First-principles data

crystal; symmetry; theory; remark; magnetic moment [μB/atom]
trigonal Fe2 Ga3 Li1 Rh4 Ti2; P-3m1; PBEsol; -; 0.00
Zr3As2Se4; Immm; r²SCAN+D4; -; 0.00
cubic cesium strontium hydride (CsSrH3); Pm-3m; SCAN; -; 0.00
orthorhombic C1 O6 Si2; Pmn2_1; r²SCAN+rVV10; -; 0.00
tetragonal beryllium tin sulfide (Be4SnS4); I4/m; r²SCAN+rVV10; -; 0.00
triclinic Br6 Po1 Ru1; P-1; HSE06+D3; the magnetic order is undecided; 0.00
tetragonal magnesium selenide (MgSe); I4/mcm; r2SCAN; -; 0.00
kotulskite (PdTe); -; r²SCAN+rVV10; -; 0.00
SrYAuTe3; Cmcm; r²SCAN+rVV10; -; 0.00
rhombohedral FeIr intermetallic; R-3m; r2SCAN; -; 0.00
Ga2WN4; R-3; r²SCAN+rVV10; -; 0.00
Sr3O2; P4/mmm; r2SCAN; -; 0.00
rhombohedral magnesium scandium niobium oxide (Mg2ScNbO6); R3; r2SCAN; -; 0.00
monoclinic manganese indium chromium sulfide (Mn2InCrS6); C2/m; r²SCAN+rVV10; -; 0.00
Cu2ZrTiO6; C2/c; r2SCAN; -; 0.00
monoclinic tungsten molybdenum oxide (WMo2O7); P2_1; r²SCAN+rVV10; the magnetic order is undecided; 0.00
tetragonal silver zinc aluminum oxide (AgZn2AlO4); I-42m; r2SCAN; -; 0.00
pyrochlore Ca2Ru2O7; -; r2SCAN; -; 0.00
orthorhombic francium dysprosium aluminum oxide (FrDy2AlO5); Pnma; r2SCAN; 4f moments left out; 0.00
La2AlSe5; C2/m; r²SCAN+rVV10; -; 0.00
monoclinic hafnium zirconium nitride (Hf4Zr3N); C2; r2SCAN; -; 0.00
tetragonal F2 Nb1 Se1; P4/mmm; r²SCAN+rVV10; -; 0.00
MnFe2F9; C2/c; r²SCAN+U; -; 0.00
orthorhombic nickel palladium thallium hydride (NiPd11Tl4H3); Pmmm; r2SCAN; -; 0.00
cubic vanadium manganese carbide (VMn3C); Pm-3m; r2SCAN; -; 1.24
orthorhombic hafnium titanium oxide (Hf2TiO5); Pbca; r²SCAN+U; -; 0.00
monoclinic As2 Ca1 Se4; C2; r2SCAN; -; 0.00
AgAlF5; C2/c; r2SCAN; the magnetic order is undecided; 0.14
cubic tungsten iron silicide (WFeSi); F-43m; PBEsol; -; 0.00
monoclinic B18 Cl32 Co3 N18 Ni4 V9; Cm; r²SCAN+rVV10; the magnetic order is undecided; 0.12
trigonal barium vanadium selenide (BaVSe4); P31c; r2SCAN; the magnetic order is undecided; 0.06
Fe3VSeS3; Cc; r²SCAN+D4; -; 0.00